Computed values

Calculations on an O monovacancy close to the am-Al2O3/beta-Ga2O3(-201) heterointerface (0.8 Å into the β-Ga2O3 from interface 2, at a site bonded to 3 Ga) with HSE06 (remark: one site in one model; a metastable level; includes a wider rearrangement of the stack; this method missed its lab check; includes rebonding) yield a vertical level above valence band of β-Ga2O3 (charge +1 to +2) of 1.12 eV, a relaxation energy after the vertical transition (charge +1 to +2) of 2.56 eV and a mass-weighted displacement ΔQ between the charge states (+2/+1) of 12.8 amu^½ Å.